formula, symmetry, system, theory, calculated band gap [eV], experimental value
InGaP2, #156, -, LAK, 1.50, InGaP2 (phase not stated): band gap = 1.83 eV (p-type)
AuCu, #221, -, DFT-HSE06, 0.00, -
CuInSO, #12, -, r2SCAN+D3(BJ), 0.92, -
33R-silicon carbide, -, (11-20)-plane biaxial strain: -0.5%, DFT-HSE06, 2.83, "unstrained SiC (33R, R3m): band gap = 3.0 eV (4.2 K, exciton energy gap, exciton binding energy not added)"